First-principles data

| compound | method | remark | longest intra-adsorbate Al-I bond length [Å] |
|---|---|---|---|
| AlCpI2 adsorbed on Al/Ni-terminated NiAl(110) | rev-vdW-DF2 | some starts fell apart, so it may be short-lived | 2.79 |